Calculated properties

When AgBiS2 (I41/amd) is calculated with r2SCAN meta-GGA, the DOS-weighted average of E − E_VBM over occupied S 3p states is -3.27 eV.